Calculated properties

Calculations on rhombohedral Ga₂InO₆Sc in R3 with HSE06+D3(BJ)-ATM (remark: doubtful: it includes the strain energy of another functional's geometry) yield a ΔH_mix relative to InGa₃O₆ (R3) and InSc₃O₆ (R3) of 8.607 meV atom⁻¹.